Simulation summary

rev-vdW-DF2 gives W4Ru2CoCu (Amm2, orthorhombic) (remark: doubtful: it includes the strain energy of another functional's geometry) a heat of formation of 0.13 eV atom⁻¹.
DD-RSH-CAM predicts that C4I4S3 (P-1, triclinic) has a calculated minimum direct band gap of 1.906 eV.
optB86b-vdW predicts that GeC (P-4m2) (on the lattice of SiC) has a density of states within about 0.2 eV of the Fermi energy of 0.299 states/eV per atom.
r2SCAN gives FeCo2Rh (I-4m2, tetragonal) (on the lattice of FeIr2Rh) a density of states within about 0.2 eV of the Fermi energy of 0.730 states/eV per atom, an average Fermi velocity of 3.779 10⁵ m/s, a spin polarization near the Fermi level of -59.58 %, a maximum site-projected spin moment of 3.256 μ_B and a M_orb for the most magnetic atomic species of 0.069 μ_B.
r2SCAN gives monoclinic sodium nickelate (+1.5% biaxial strain in the (001) plane, other dimensions held) (remark: doubtful: the gap is so narrow that the bands may be crossed or inverted) a calculated band gap of 0.13 eV.
MACE-MPA-0 (machine-learned potential) predicts that TaNbN2 (P-3m1) (remark: without LO-TO splitting) has a highest Γ-point phonon frequency of 514 cm-1.
PET-OMAD-S (machine-learned potential) gives Na2LiWO3Br3 (R3, rhombohedral) an elastic stiffness constant C11 of 34.56 GPa, an elastic stiffness constant C12 of 38.61 GPa, an elastic stiffness constant C13 of 12.70 GPa, an elastic stiffness constant C33 of 54.91 GPa and an elastic stiffness constant C44 of -7.68 GPa.
PBEsol gives ScPTe (P4/nmm, tetragonal) a density of states within about 0.2 eV of the Fermi energy of 0.406 states/eV per atom.
MACE-MPA-0 (machine-learned potential) gives zinc nitride (I4/mmm, tetragonal) a lowest zone-center optical phonon frequency (negative if imaginary) of 96.18 cm-1.
TM gives Y3Sc3C2 (C2, monoclinic) a density of states within about 0.2 eV of the Fermi energy of 1.171 states/eV per atom.
GAM predicts that NaTlAu2I4 (I222, orthorhombic) (remark: doubtful) has a me* of 0.89 m_0.
TASK predicts that BaZrN2 (P4/nmm, tetragonal) (+3% uniaxial strain along [001]) has a me* of 0.35 m_0.
PBEsol predicts that TlZnSbBr6 (P312, trigonal) (on the lattice of TlCdSbBr6) has a calculated minimum direct band gap of 2.566 eV.
PBEsol gives scandium aluminate (R-3c, rhombohedral) a me* of 2.10 m_0.
LDA predicts that strontium molybdate(IV) (Imma, orthorhombic) (-1.6% biaxial strain in the (001) plane) has a density of states within about 0.4 eV of the Fermi energy of 0.377 states/eV per atom.
rVV10 gives TaNbSe (P4mm, tetragonal) (P4mm order with 27% unlike pairs) a density of states within about 0.4 eV of the Fermi energy of 0.631 states/eV per atom and a relative energy vs. the P4mm ordering with 54% heteroatomic pairs of 1.556 meV/atom.